{"compound": "Cl6Na3Sc", "space_group": "#146", "system": "on the lattice of Na3LuCl6", "method": "SCAN", "remark": "doubtful", "electron effective mass [m₀]": 6.79}